{"formula": "AgHg2I5", "sg": "P1", "xc": "DD-PBE0", "calculated band-gap energy [eV]": 2.88}
{"formula": "SrCa₂SSe₂", "sg": "Immm, orthorhombic", "case": "-1.2% (001) biaxial strain", "xc": "HSE", "remark": "without LO-TO splitting", "ω_max(Γ) [1/cm]": 235}
{"formula": "KScHf₂O₆", "sg": "Imm2, orthorhombic", "xc": "HSE", "average volume per atom [A^3/atom]": 12.7}
{"formula": "Mg3PtAl3Si2", "sg": "P-62m", "xc": "GGA-PBEsol", "remark": "without LO-TO splitting", "ω_max(Γ) [1/cm]": 347}